Calculated properties

Compound	Symmetry	Theory	Remark	Enthalpy of formation [eV atom⁻¹]
Sb2NbAsO10	Amm2	GGA-PBE	-	-1.4
CoNiB	Ima2	r²SCAN	doubtful: it includes the strain energy of another functional's geometry	-0.2